Calculated properties

[HSE06] AlGe₁₃C₂ (space group P1, triclinic), two solute atoms far from each other (remark: doubtful: it includes the strain energy of another functional's geometry): defect–defect interaction energy (negative if attractive) = 0.043 eV
[r2SCAN+rVV10] Zn₈CS₇ (space group P3m1, trigonal), intermediate defect pair (remark: doubtful: it includes the strain energy of another functional's geometry): defect–defect interaction energy (negative if attractive) = 0.159 eV
[PET-OMat-S (machine-learned potential)] Nb₂SnZr₇C₄N₆ (space group P1, triclinic), near configuration: defect–defect interaction energy (negative if attractive) = 0.162 eV
[r2SCAN+D4] ordered Mg₀.₂₅Zn₀.₆₂₅Cd₀.₁₂₅Se (space group I-4m2, tetragonal), two solute atoms far from each other: defect–defect interaction energy (negative if attractive) = -0.033 eV
[TM] Ge₆Si₉Sb (space group C2/m, monoclinic), two solute atoms far from each other (remark: doubtful: it includes the strain energy of another functional's geometry): defect–defect interaction energy (negative if attractive) = 0.083 eV
[BEEF-vdW] Ga₃Pt₂Rh₁₀La₆As₉ (space group P2, monoclinic), two solute atoms far from each other (remark: doubtful: it includes the strain energy of another functional's geometry): defect–defect interaction energy (negative if attractive) = -0.387 eV
[r2SCAN+D3(BJ)] Ga₉TeSe₅S₃ (space group P3, trigonal), two solute atoms far from each other (remark: doubtful: the reference from which the result counts may be unsound): defect–defect interaction energy (negative if attractive) = -0.024 eV
[r2SCAN] B24AuSi7 (space group P1), far pair (remark: doubtful: the reference from which the result counts may be unsound): defect–defect interaction energy (negative if attractive) = -0.762 eV
[PET-OMat-S (machine-learned potential)] Pd₁₆Ta₂Ti₉ (space group Cm, monoclinic), near configuration: defect–defect interaction energy (negative if attractive) = -0.229 eV
[r2SCAN+SOC] Ge₇SbSi₁₆ (space group P-3m1, trigonal), two solute atoms far from each other (remark: doubtful: it includes the strain energy of another functional's geometry): defect–defect interaction energy (negative if attractive) = 0.122 eV
[PET-OMAD-S (machine-learned potential)] Ta2AlRh5 (space group Fmm2), close pair: defect–defect interaction energy (negative if attractive) = 0.604 eV
[r2SCAN+D3(BJ)] Ir₆Ti₆Zr₅Y (space group Cm, monoclinic), intermediate defect pair (remark: doubtful: it includes the strain energy of another functional's geometry): defect–defect interaction energy (negative if attractive) = -0.017 eV